Computed values

## non-crystalline Ga-Zn oxide of metal composition Ga:Zn = 5:1, Ga atom (neighbours O at 1.80, 1.81 and 1.82 Å; H at 1.66 Å; nearest metal Ga at 3.06 Å; 1.66 Å from the defect) at an O vacancy holding one H (charge +1; as H on metal; the missing O was bonded to 3 Ga and 1 Zn; nearest metals Ga at 1.7 Å, Ga at 2.1 Å, Ga at 2.3 Å, Zn at 2.8 Å and Ga at 3.5 Å)
HSE06 ΔSCF on r²SCAN geometries results
remark: not checked against measurements; a learned potential made the glass; without the cell's charged background, about 0.2 eV higher per unit of positive charge
Ga 2p core-level shift (CLS) from the mean Ga binding energy in the pristine film: 0.30 eV

## amorphous In-Ga-Zn oxide (In:Ga:Zn = 1:2:1), Ga atom (neighbours O at 1.79, 1.85, 1.85 and 2.00 Å; nearest metal Ga at 2.84 Å; 3.05 Å from the defect) at an O vacancy (charge +2; the missing O was bonded to 1 In and 2 Ga; nearest metals Ga at 2.0 Å, In at 2.4 Å, Ga at 3.0 Å, Ga at 3.1 Å and Ga at 3.2 Å)
LAK ΔSCF on r²SCAN geometries results
remark: not checked against measurements; a learned potential made the glass; without the cell's charged background, about 0.2 eV higher per unit of positive charge
Ga 2p core-level shift (CLS) from the mean Ga binding energy in the pristine film: 0.22 eV

## amorphous In-Ga oxide (In:Ga = 1:5), Ga atom (neighbours O at 1.85, 1.86, 1.90 and 2.21 Å; H at 1.67 Å; nearest metal Ga at 2.94 Å; 1.67 Å from the defect) at an O vacancy holding two H (charge 0; as two H on metals; the missing O was bonded to 3 Ga; nearest metals Ga at 1.9 Å, Ga at 1.9 Å, Ga at 2.1 Å, Ga at 3.1 Å and Ga at 3.6 Å)
r²SCAN ΔSCF results
remark: not checked against measurements; a learned potential made the glass
Ga 2p core-level shift (CLS) from the mean Ga binding energy in the pristine film: -0.20 eV

## amorphous 4:2:3 indium-gallium-zinc oxide, Ga atom (neighbours O at 1.82, 1.86 and 1.93 Å; H at 1.56 Å; nearest metal Zn at 2.84 Å; 1.56 Å from the defect) at an O vacancy holding one H (charge -1; as H on metal; the missing O was bonded to 1 In, 1 Ga and 1 Zn; nearest metals Ga at 1.8 Å, Zn at 2.5 Å, In at 2.6 Å, Zn at 3.0 Å and In at 3.5 Å)
r²SCAN ΔSCF results
remark: not checked against measurements; a learned potential made the glass; it may ionize in a larger cell; metals trap two of the electrons, and in HSE06 such forms are almost never as stable as charge +1; without the cell's charged background, about 0.2 eV higher per unit of positive charge
Ga 2p core-level shift (CLS) from the mean Ga binding energy in the pristine film: 0.26 eV

## glassy Ga2O3, Ga atom (neighbours O at 1.86, 1.87, 1.90, 1.91 and 2.22 Å; nearest metal Ga at 2.86 Å; 3.27 Å from the defect) at an O vacancy (charge +2; the missing O was bonded to 3 Ga; nearest metals Ga at 1.8 Å, Ga at 2.1 Å, Ga at 2.4 Å, Ga at 2.8 Å and Ga at 3.3 Å)
r²SCAN ΔSCF results
remark: not checked against measurements; a learned potential made the glass; the structure isn't a minimum in HSE06; includes a lasting rearrangement of the glass; without the cell's charged background, about 0.2 eV higher per unit of positive charge
Ga 2p core-level shift (CLS) from the mean Ga binding energy in the pristine film: 0.38 eV

## amorphous Ga-Zn oxide (Ga:Zn = 2:1), nearest metal to an H on metal at an O vacancy holding two H (charge +2)
HSE06 ΔSCF on r²SCAN geometries results
remark: not checked against measurements; a learned potential made the glass; without the cell's charged background, about 0.2 eV higher per unit of positive charge; most sites include a lasting rearrangement of the glass
Ga 2p BE shift vs. the defect-free film's Ga mean (average of 7 Ga sites): 0.28 eV
minimum Ga 2p core-level binding-energy shift over 7 Ga sites (relative to the Ga mean in the defect-free film): -0.10 eV
Ga 2p binding energy minus its mean over Ga atoms in the defect-free film, highest of 7 sites where the atom in question is Ga: 0.78 eV
Ga 2p core-level binding energy shift relative to the Ga average in the defect-free film, averaged over the 4 sites bonded to 3 O and 1 H: 0.17 eV
Ga 2p core-level binding energy shift relative to the Ga average in the defect-free film, averaged over the 3 sites bonded to 4 O and 1 H: 0.43 eV

## non-crystalline Ga-Zn oxide of metal composition Ga:Zn = 1:5, Ga atom (with a share of the trapped electrons; neighbours O at 1.86, 1.90 and 1.91 Å; nearest metal Zn at 2.40 Å; 1.45 Å from the defect) at an O vacancy (charge 0; the missing O was bonded to 1 Ga and 3 Zn; nearest metals Ga at 1.4 Å, Zn at 1.7 Å, Zn at 2.0 Å, Zn at 2.3 Å and Zn at 3.4 Å)
r²SCAN ΔSCF results
remark: not checked against measurements; a learned potential made the glass
Ga 2p core-level shift (CLS) from the mean Ga binding energy in the pristine film: -0.60 eV

## a-SiO2/a-InGaZnO4 stack, Ga atom (bonded to 4 O at 1.81 to 2.05 Å and 1 Cl at 2.39 Å; bonded to the added Cl; 2.4 Å into the amorphous InGaZnO4 from the interface) at an O vacancy with added Cl (charge +1; 3.3 Å into the amorphous InGaZnO4 from the interface) in a stack
r²SCAN ΔSCF on HSE06 geometries results
remark: atoms' shifts narrowly missed their lab check; one small model of the interface; includes a wider rearrangement of the stack
ΔEB(Ga 2p) referenced to the average line position inside the a-InGaZnO4 layer without the defect: 0.74 eV

## amorphous 2:1:2 indium-gallium-zinc oxide, nearest metal to an H on metal at an O vacancy holding one H (charge -1; with two electrons trapped on metals)
r²SCAN ΔSCF results
remark: not checked against measurements; a learned potential made the glass; without the cell's charged background, about 0.2 eV higher per unit of positive charge; most sites may ionize in a larger cell; some sites include a lasting rearrangement of the glass; most sites are probably less stable than at charge +1
Ga 2p BE shift vs. the defect-free film's Ga mean (average of 7 Ga sites): 0.02 eV
minimum Ga 2p core-level binding-energy shift over 7 Ga sites (relative to the Ga mean in the defect-free film): -0.28 eV
Ga 2p binding energy minus its mean over Ga atoms in the defect-free film, highest of 7 sites where the atom in question is Ga: 0.23 eV
Ga 2p core-level binding energy shift relative to the Ga average in the defect-free film, averaged over the 4 sites bonded to 3 O and 1 H: 0.04 eV
Ga 2p core-level binding energy shift relative to the Ga average in the defect-free film, averaged over the 3 sites bonded to 4 O and 1 H: -0.01 eV

## amorphous Ga-Zn oxide (Ga:Zn = 1:1), Ga atom (neighbours O at 1.75, 1.76 and 1.79 Å; nearest metal Ga at 2.95 Å; 2.86 Å from the defect) at an O vacancy (charge +2; the missing O was bonded to 2 Ga and 1 Zn; nearest metals Zn at 2.0 Å, Ga at 2.2 Å, Ga at 2.9 Å, Zn at 3.3 Å and Ga at 3.5 Å)
r²SCAN ΔSCF results
remark: not checked against measurements; a learned potential made the glass; without the cell's charged background, about 0.2 eV higher per unit of positive charge
Ga 2p core-level shift (CLS) from the mean Ga binding energy in the pristine film: 1.14 eV

## SiO2 on polar-face GaN, Ga atom (bonded to 3 N at 1.87 to 1.89 Å; 3.1 Å from the defect's centre; 1.1 Å into the GaN from the interface at the Ga face (0001) of GaN) at an O vacancy with added F (charge +1; 1.0 Å into the amorphous SiO2 from the interface at the Ga face (0001) of GaN) in a stack
HSE06 ΔSCF results
remark: atoms' shifts narrowly missed their lab check; one small model of the interface
XPS binding-energy shift of Ga 2p from the same atom's defect-free value: 0.73 eV

## amorphous Ga-Zn oxide (Ga:Zn = 1:2), Ga atom (with a share of the trapped electrons; neighbours O at 1.86, 1.87 and 1.99 Å; nearest metal Zn at 2.44 Å; 2.39 Å from the defect) at interstitial H (charge -1; as a hydroxyl; nearest metals Ga at 2.4 Å, Zn at 2.5 Å, Zn at 2.5 Å, Zn at 2.7 Å and Zn at 2.7 Å)
LAK ΔSCF on r²SCAN geometries results
remark: not checked against measurements; a learned potential made the glass; metals trap two of the electrons, and in HSE06 such forms are almost never as stable as charge +1; includes a lasting rearrangement of the glass; without the cell's charged background, about 0.2 eV higher per unit of positive charge
Ga 2p core-level shift (CLS) from the mean Ga binding energy in the pristine film: -0.57 eV

## pseudomorphic Al0.25Ga0.75N on GaN(0001), Ga atom (bonded to 3 N at 1.93 to 1.94 Å; 2.0 Å from the defect's centre; 1.6 Å into the Al0.25Ga0.75N from the interface at the Ga face (0001) of GaN) at an N vacancy (charge +1; 1.0 Å into the Al0.25Ga0.75N from the interface at the Ga face (0001) of GaN) in a stack
HSE06 ΔSCF results
remark: atoms' shifts narrowly missed their lab check; one small model of the interface; the alloy is an ordered stand-in; includes this model's interface dipole
Ga 2p core-level shift (CLS) from the mean binding energy inside the GaN in the absence of the defect: 0.75 eV

## a-Al2O3/a-InGaZnO4 stack, Ga atom (bonded to 4 O at 1.80 to 1.91 Å; 4.6 Å from the defect's centre; 4.5 Å into the amorphous InGaZnO4 from the interface) at an O vacancy with added H (charge +3; 1.6 Å into the amorphous InGaZnO4 from the interface) in a stack
PBEsol ΔSCF on HSE06 geometries results
remark: atoms' shifts narrowly missed their lab check; one small model of the interface; includes a wider rearrangement of the stack; an unsure alignment; atoms move off their sites; the passivant doesn't stay bonded at the defect
ΔEB(Ga 2p) referenced to the average line position inside the a-InGaZnO4 layer without the defect: 0.76 eV
Ga 2p initial-state shift with respect to the average binding energy in the interior of the amorphous InGaZnO4 without the defect: 0.85 eV
ΔBE(Ga 2p), final-state component, w.r.t. avg. BE inside defect-free a-InGaZnO4: -0.09 eV

## non-crystalline In-Ga oxide of metal composition In:Ga = 1:1, metal atom (of those within 4 Å) whose 1s level changes most at interstitial H (charge +1)
LAK ΔSCF on r²SCAN geometries results
remark: not checked against measurements; a learned potential made the glass; without the cell's charged background, about 0.2 eV higher per unit of positive charge; some sites include a lasting rearrangement of the glass
Ga 2p BE shift vs. the defect-free film's Ga mean (average of 13 Ga sites): 0.30 eV
minimum Ga 2p core-level binding-energy shift over 13 Ga sites (relative to the Ga mean in the defect-free film): -0.19 eV
Ga 2p binding energy minus its mean over Ga atoms in the defect-free film, highest of 13 sites where the atom in question is Ga: 0.71 eV
Ga 2p BE shift vs. the defect-free film's Ga mean (average of the 8 sites with 4 O as bonded neighbors): 0.41 eV
Ga 2p BE shift vs. the defect-free film's Ga mean (average of the 5 sites with 5 O as bonded neighbors): 0.13 eV
In 3d BE shift vs. the defect-free film's In mean (average of 19 In sites): 0.31 eV

## amorphous 1:4:1 indium-gallium-zinc oxide, Ga atom (with a share of the trapped electrons; neighbours O at 1.87, 1.94 and 1.95 Å; nearest metal Ga at 2.46 Å; 1.35 Å from the defect) at an O vacancy (charge 0; the missing O was bonded to 3 Ga; nearest metals Ga at 1.4 Å, Ga at 1.7 Å, Ga at 2.0 Å, Ga at 3.3 Å and Ga at 3.7 Å)
r²SCAN ΔSCF results
remark: not checked against measurements; a learned potential made the glass; includes a lasting rearrangement of the glass
Ga 2p core-level shift (CLS) from the mean Ga binding energy in the pristine film: -0.10 eV